First-principles data

H3PO4-induced splitting of GeH2(SiH3)-OH (SiGe model cluster) at its Ge–O bond under aqueous conditions, 3 added explicit waters, c(etchant) = 1 mol/L, along the associative path / r2SCAN-D4/SMD//B3LYP-D4 (remark: this method missed its lab check; no saddle was found, so a constrained structure stands in for it) / G(TS2) − G(separated reactants) for the Ge–O bond-breaking step at 25 °C: 15.6 kJ/mol
the reaction N2* → 2 N* on Ru(10-11) / harmonic transition-state theory on RPBE//rev-vdW-DF2 / 200 °C forward rate constant, log10(k/s⁻¹): 4.2 / 300 °C forward rate constant, log10(k/s⁻¹): 5.8 / 400 °C forward rate constant, log10(k/s⁻¹): 6.9 / 300 °C reverse rate constant per site at unit coverages, log10(k/s⁻¹): -6.3 / log10 of the reactive sticking probability at 300 °C: -10.3
amorphous indium-zinc oxide (1:5 In:Zn), Zn atom (neighbours O at 1.95, 2.02, 2.02 and 2.11 Å; H at 1.69 Å; nearest metal Zn at 2.95 Å; 1.69 Å from the defect) at interstitial H (charge 0; as H on metal; nearest metals Zn at 1.7 Å, Zn at 1.7 Å, Zn at 2.4 Å, Zn at 2.7 Å and Zn at 2.8 Å) / LAK on r2SCAN geometries (remark: a learned potential made the glass; this form is never the stable one in HSE06) / s-orbital spin population in the atom's PAW sphere: -0.009 electrons / p spin population ρ_p inside the atom's PAW sphere: -0.007 electrons / local d spin magnetization in the PAW sphere: 0.105 electrons
cubic gallium(III) arsenide, titanium-for-gallium substitution, total magnetization (μB): 1 for q = 0, 2 for q = -1 / HSE06 hybrid DFT (remark: such energies were too low in their lab check) / vertical emission energy for radiative electron capture at charge state 0: 0.11 eV / Franck-Condon photoionization energy for electron release from charge -1: 0.28 eV / E_em for hole capture at q = -1 (vertical, if radiative): 1.07 eV / E_abs for hole photoemission to the valence band from q = 0 (vertical): 1.24 eV
bare Cu(111), ordered monolayer of the amine C10H6F17N (R-NH2 → RNH2*, R = 1H,1H,2H,2H-perfluorodecyl), 2.6 molecules per nm², 1 per cell / rev-vdW-DF2 / no. of gauche bonds in tails: 0 per cell / average number of bonds formed with the substrate: 1 per molecule / adsorbate–surface N–Cu bond length: 2.14 Å
elementary step Al(C2H5)3Cl* + RhCl2* → Al(C2H5)2Cl* + Rh(C2H5)Cl2* on Al/Rh-terminated RhAl(110) / harmonic transition-state theory on optB88-vdW//rev-vdW-DF2 (remark: the same calculation in rev-vdW-DF2 missed its lab check on barriers; the saddle is only one stage's, and another may be higher; DFT didn't follow the whole path) / log₁₀(k_1/s⁻¹), forward step, per site with θ = 1 for each adsorbed reactant, T = 200 °C: 5.7 / log₁₀(k_1/s⁻¹), forward step, per site with θ = 1 for each adsorbed reactant, T = 300 °C: 7.1 / log₁₀(k_1/s⁻¹), forward step, per site with θ = 1 for each adsorbed reactant, T = 400 °C: 8.0 / 300 °C reverse rate constant per site at unit coverages, log10(k/s⁻¹): 2.5
fluorine-on-oxygen substitutional defect in amorphous indium-gallium-zinc oxide (In:Ga:Zn molar ratio of 10:1:1), oxygen site, original nearest neighbors: Zn 2.03 Å, In 2.13 Å, In 2.16 Å, In 2.37 Å / HISS (remark: a learned potential made the glass; not checked against measurements; one site in one model) / energy of the oxygen vacancy filling reaction with half a molecule of F2 (defect charge 0 unfilled and +1 filled, Fermi level at the conduction band minimum, negative if favoured): -4.29 eV / energy of the oxygen vacancy filling reaction with half a molecule of F2 (defect charge +2 unfilled and +1 filled, Fermi level at the conduction band minimum, negative if favoured): -4.28 eV
Si(110), with one H on each top Si atom, band of the bend of SiH bonded to three Si (10 modes per cell) at the reacting site before the step Si-H* + MoO2Cl2 → Si-MoO2Cl* + HCl, 1.3 nm² cell / DFT (PBEsol) (remark: not checked against measurements; rough, from few k-points) / infrared intensity per cell, sum of the two in-plane polarizations: 2600 km/mol
SiMe3Cl adsorbed on α-cristobalite SiO2(101) with 4.9 F per nm², molecular adsorbate, areal density 0.61 nm⁻² / RPBE-D3//r2SCAN+rVV10 (remark: not checked against measurements) / adsorption energy, defined as E(adsorbate/surface) − E(surface) − E(free adsorbate): -0.39 eV
first transition state in the aqueous cleavage of the B-F bond of [B(OH)F2-F]⁻ by OH⁻, 3 further explicit waters, etchant at 1 mol/L, dissociative path; at this point: B-F breaks / B3LYP-D4/C-PCM (remark: continuum solvation is poor at so high a charge) / internuclear distance of the scissile B–F bond to the leaving group: 2.207 Å / imaginary frequency magnitude: 116 cm^-1
gaseous SbH2(NMe2), name: (dimethylamido)dihydridoantimony / binary-encounter-Bethe (BEB) theory on Hartree-Fock orbitals with an ωB97M-V threshold (remark: not checked against measurements) / total electron impact ionisation cross-section at 10 eV: 0.499 Å² / total electron impact ionisation cross-section at 12 eV: 1.29 Å² / total electron impact ionisation cross-section at 15 eV: 2.79 Å² / total electron impact ionisation cross-section at 20 eV: 5.69 Å² / total electron impact ionisation cross-section at 30 eV: 9.80 Å² / total electron impact ionisation cross-section at 50 eV: 12.8 Å²
CCC on Al-terminated gamma-TiAl(110) / r2SCAN+rVV10//rev-vdW-DF2 (remark: the same calculation in rev-vdW-DF2 missed its lab check; the slab's lower magnetic state isn't used) / ΔE_form (ref. CH4(g) and H2(g)): 4.12 eV
Gd,Ce-codoped m-Hf0.5Zr0.5O2 (P21/c), 6.25% Gd and 3.12% Ce per cation site, compensating V_O on 1.56% of O sites, fully relaxed, single Zr15Hf14Gd2CeO63 SQS / DFT (PBEsol) (remark: not checked against measurements) / shortest pseudocubic lattice parameter: 5.166 Å / length of the middle pseudocubic axis: 5.213 Å / longest pseudocubic lattice parameter: 5.326 Å
TiF3(OH)⁻(g) → TiF3(g) + OH⁻(g) / ωB97M-V//ωB97X-D3(BJ) (remark: not checked against measurements) / dissociation energy (T = 0 K): 4.09 eV
a free-standing (100) film of 8 cation layers cut from tetragonal (P42/nmc) HfO2, indexed on a 3.6 × 3.6 × 5.2 Å cell, with 4 H2O taken up on each face per 37 Å² cell / r2SCAN on r2SCAN+rVV10 geometries (remark: the same calculation in r2SCAN+rVV10 missed its lab check; it may have no barrier to the lower form; only metastable) / surface energy γ (mean of both faces, relative to the crystal and free H2O at 0 K): -0.54 J/m2
B32 LiZn, orientation-averaged, single crystal, diffuse surface scattering (p = 0) / r2SCAN + a Boltzmann size-effect model (remark: not checked against measurements; its bulk resistivity comes from a calculation that missed its lab check) / resistivity at 295 K for a film thickness of 5 nm: 15.1 μΩ cm / resistivity at 295 K for a film thickness of 10 nm: 11.3 μΩ cm / resistivity at 295 K for a film thickness of 20 nm: 9.22 μΩ cm / resistivity at 295 K for a film thickness of 50 nm: 7.99 μΩ cm